Computed values

| crystal | method | remark | result |
|---|---|---|---|
| *TaNF₃ + *H → *TaNF₂ + *HF step over N-terminated ε-phase TaN(101̄1) | harmonic transition-state theory on optB88-vdW//rev-vdW-DF2 | the same calculation in rev-vdW-DF2 missed its lab check on barriers; freeing the products takes more than this barrier; probably too high; only an estimate, as no saddle converged; a reactant or product has no intact minimum | common logarithm of the rate constant of the forward reaction in s⁻¹ per site, at 200 °C and unit coverages -12.9; common logarithm of the rate constant of the forward reaction in s⁻¹ per site, at 300 °C and unit coverages -8.1; common logarithm of the rate constant of the forward reaction in s⁻¹ per site, at 400 °C and unit coverages -4.8 |
| H₂O* + Br* -> HBr* + OH* step on the Si-terminated tetragonal MoSi₂(112) slab | harmonic transition-state theory on optB88-vdW//rev-vdW-DF2 | the same calculation in rev-vdW-DF2 missed its lab check on barriers; a lower minimum lies just before the saddle | common logarithm of the rate constant of the forward reaction in s⁻¹ per site, at 200 °C and unit coverages 10.4; common logarithm of the rate constant of the forward reaction in s⁻¹ per site, at 300 °C and unit coverages 10.6; common logarithm of the rate constant of the forward reaction in s⁻¹ per site, at 400 °C and unit coverages 10.7 |
| Al(CH₂CHCH₂)Cl(a) → Al(CH₂CHCH₂)(a) + Cl(a) on CoAl(110)-Al/Co | harmonic transition-state theory on rev-vdW-DF2 | this method missed its lab check on barriers | log₁₀ of the forward rate constant kf (s⁻¹) at 200 °C 8.7; log₁₀ of the forward rate constant kf (s⁻¹) at 300 °C 9.3; log₁₀ of the forward rate constant kf (s⁻¹) at 400 °C 9.7; log10 of the reverse reaction rate per site in s⁻¹ at unit coverages and 300 °C 10.6 |
| B–C bond cleavage (BC* → B* + C*) on the (321) face of Mo | harmonic transition-state theory on rev-vdW-DF2 | this method missed its lab check on barriers; only an estimate, as no saddle converged | log₁₀ of the forward rate constant kf (s⁻¹) at 200 °C 3.7; log₁₀ of the forward rate constant kf (s⁻¹) at 300 °C 5.4; log₁₀ of the forward rate constant kf (s⁻¹) at 400 °C 6.5; log10 of the reverse reaction rate per site in s⁻¹ at unit coverages and 300 °C 9.6 |